formula  space group  functional  remark  result
Na2AgBi  Cmcm  DFT (LDA)  -  hole mass (harmonic mean over directions) 0.315 m_e
InAl$_{3}$AsSb$_{3}$  No. 156  DFT-HSE06  doubtful: the gap is so narrow that the bands may be inverted  hole mass (harmonic mean over directions) 0.181 m_e
Na$_{2}$Li$_{2}$SrP$_{2}$  No. 166  PBEsol+D3(BJ)  -  hole mass (harmonic mean over directions) 0.388 m_e
Rb2NaTa3O9  P-3m1  DFT-r2SCAN  doubtful  hole mass (harmonic mean over directions) 1.501 m_e
SrHfV$_{2}$O$_{8}$  No. 12  vdW-DF2  -  hole mass (harmonic mean over directions) 2.262 m_e
caesium nitrite  No. 44  mBJ  doubtful  hole mass (harmonic mean over directions) 5.438 m_e
hexagonal KAuCl2  P6_3/mmc, #194  AM05  doubtful  hole mass (harmonic mean over directions) 2.348 m_e
K2PdCl4  P4/mmm  LAK  doubtful  hole mass (harmonic mean over directions) 2.525 m_e
Ba4SSe3  R-3m  DFT-PBEsol  -  hole mass (harmonic mean over directions) 0.490 m_e; shear modulus (Hill average) 23.50 GPa; Young's modulus (Hill average) 59.36 GPa; elastic constant C11 71.22 GPa; elastic constant C12 22.99 GPa
BaCu$_{2}$TiS$_{3}$Se  No. 1  DFT-r2SCAN  -  hole mass (harmonic mean over directions) 0.646 m_e
KLiTe  No. 129  optB88-vdW  doubtful  hole mass (harmonic mean over directions) 0.640 m_e
Ca4AsTe2Cl  I4/mmm  LDA (VWN)  doubtful  hole mass (harmonic mean over directions) 0.613 m_e